First-principles data

YbLu₃Co₈ in No. 115; optB88-vdW (remark: doubtful: it includes the strain energy of another functional's geometry); formation energy referenced to the Fd-3m phases of YbCo₂ and LuCo₂: -14.35 meV per atom